Simulation summary

r2SCAN+rVV10 run on (100) surface of non-polar orthorhombic (Pbcn) HfO2, with water at a chemical potential of -1.5 eV from a free molecule's energy at 0 K, lowest termination found (remark: this method missed its lab check) finished: surface energy = 1.59 J/m²
r2SCAN+rVV10 run on monoclinic P21/c ZrO₂(100), bare, lowest termination found (remark: not checked against measurements) finished: surface energy = 1.95 J/m²
r2SCAN+rVV10 run on (001) facet of polar orthorhombic Hf₀.₅Zr₀.₅O₂ (space group Pca21), polar axis c, with water at a chemical potential of -1.0 eV from a free molecule's energy at 0 K, lowest termination found, mean of both sides, with H⁺ taken off on the polarization's positive face and H⁺ added on its negative one (remark: this method missed its lab check) finished: surface energy = 1.02 J/m²
r2SCAN+rVV10 run on (01-12) surface of α (corundum, R-3c) Al2O3, bare, lowest termination found (remark: not checked against measurements) finished: surface energy = 2.19 J/m²
r2SCAN+rVV10 run on (001) surface of α-PbO2-type (Pbcn) TiO2, bare, lowest termination found (remark: not checked against measurements) finished: surface energy = 1.55 J/m²
r2SCAN+rVV10 run on (111) surface of cubic (fluorite, Fm-3m) CeO2, with water at a chemical potential of -1.0 eV from a free molecule's energy at 0 K, lowest termination found (remark: not checked against measurements) finished: surface energy = 1.06 J/m², water coverage = 0 H2O per nm²